Simulation summary

Si<sub>3</sub>H<sub>8</sub>* → SiH<sub>3</sub>SiH<sub>2</sub>* + SiH<sub>3</sub>* on CoSi<sub>2</sub>(111) with Si termination and a PF<sub>3</sub> precoverage of 1.8 per nm², slab area 1.12 × 10⁻¹⁴ cm² per cell / rev-vdW-DF2 (remark: this method missed its lab check on clean surfaces' barriers; an adsorbed state may be short-lived) / reverse reaction barrier with respect to separately adsorbed products: 2.08 eV
O diffusion in fcc Ir (bulk) / r2SCAN meta-GGA (remark: this method missed its lab check) / relative energy of substitutional O, referenced to the most stable O state there: 0.00 eV / interstitial O energy relative to the most stable O site there: 0.30 eV